First-principles data

Task: estimate the GGA-PBEsol result for a 2D form of TiSn3S7Se.
Answer: electron affinity χ 6.0 eV

Q: What does SCAN give for ScNbGa2 in Pmmm?
A: The density of electronic states g(E) within roughly 0.2 eV on either side of the Fermi level is 0.544 states/eV per atom and the average Fermi velocity is 4.480 10⁵ m/s.

Task: estimate the HSE06@PBE result for LiAgIn2S4 in I-4.
Answer: theoretical VBM–CBM gap 2.3 eV

Task: estimate the HSE06@PBE result for Li3AsO4 in Pmn21 (+2.4% uniaxial strain parallel to [001]).
Answer: theoretical direct band gap 6.202 eV

Q: What does SevenNet-0 (machine-learned potential) give for Li6CdGa5 in P3m1?
A: The average volume per atom is 16 Å3/atom.

Task: estimate the GGA-PBE result for TbCr9Cd2 in P4/mbm.
Answer: average volume per atom 15 Å3/atom

Task: estimate the LDA result for In2GaSb3 in Imm2 (remark: without LO-TO splitting).
Answer: maximum zone-center phonon frequency (no LO-TO splitting) 211 1/cm

Task: estimate the GGA-PBE result for Na3Bi2PS6 in P-3m1 (lattice fixed to that of Cu3Bi2PS6).
Answer: theoretical VBM–CBM gap 0.0 eV

Q: What does r²SCAN give for Ti3Ta2Nb3C4 in P3m1 (+3.6% (0001) biaxial strain, out-of-plane dimension fixed)?
A: The theoretical VBM–CBM gap is 0.0 eV.

Q: What does LDA give for ordered SnS0.5Se1.5 in P-3m1 (+1% (0001) biaxial strain, out-of-plane dimension fixed)?
A: The harmonic average of the effective mass of holes over crystal directions is 0.638 mₑ.

Q: What does PET-OMat-S (machine-learned potential) give for HfVTi2Si4 in Pmm2?
A: The average volume per atom is 15 Å3/atom.

Q: What does LDA give for ordered Na0.75Li0.25S in P-3m1 (+2.4% isotropic strain within the (0001) plane)?
A: The me* is 0.90 mₑ.

Q: What does PW91 give for PtCoOSe in R3m (+1.5% uniaxial strain parallel to [1-100])?
A: The average Fermi velocity is 2.860 10⁵ m/s, the E_strain is 1.090 meV per atom and the uniaxial stress (tension positive) is 1.578 GPa.

Task: estimate the GGA-PBEsol result for ordered Sn0.5Ge0.5O2 in P2/c (-3.6% (100) biaxial strain, out-of-plane dimension fixed).
Answer: lowest optical-branch frequency at the BZ center (negative for an imaginary mode) 145.3 1/cm, mean high-frequency relative permittivity 4.397 and direction-averaged n(0) 2.097

Task: estimate the r2SCAN+D3(BJ) result for MgZnSn2O6 in R3.
Answer: harmonic average of the effective mass of holes over crystal directions 2.079 mₑ

Q: What does GGA-PBEsol give for LaLuO3 in P21/m (remark: doubtful)?
A: The harmonic average of the effective mass of holes over crystal directions is 5.385 mₑ.

Q: What does GFN1-xTB (tight binding) give for a sheet of Nb3SnSe2S6 (+6% biaxial strain in its plane)?
A: The density of electronic states g(E) within roughly 0.2 eV on either side of the Fermi level is 0.829 states/eV per atom, the E_strain is 42.87 meV per atom and the average in-plane stress (tensile positive) is 2.984 N/m.

Q: What does GGA-PBEsol give for AlYO3 in P3m1?
A: The theoretical VBM–CBM gap is 2.5 eV.

Task: estimate the GGA-PBE result for TiSi2C3 in P3m1 (remark: doubtful).
Answer: me* 1.07 mₑ

Task: estimate the PET-OMat-S (machine-learned potential) result for Ti2ZrNbSi4 in Pm.
Answer: lowest optical-branch frequency at the BZ center (negative for an imaginary mode) 158.9 1/cm

Q: What does SCAN give for CdSn2Se2Te in C2 (C2 chemical order, 50% hetero-pairs) (remark: doubtful: it includes the strain energy of another functional's geometry)?
A: The heat of formation is -0.3 eV per atom.

Task: estimate the MACE-MPA-0 (machine-learned potential) result for Be2NiCo in Fm-3m (remark: without LO-TO splitting).
Answer: maximum zone-center phonon frequency (no LO-TO splitting) 444 1/cm

Q: What does r²SCAN give for ordered HfS1.5Se0.5 in Imm2?
A: The me* is 0.29 mₑ.

Q: What does r²SCAN give for PdSb2S6 in C2/m (remark: doubtful: it includes the strain energy of another functional's geometry)?
A: The heat of formation is -0.1 eV per atom.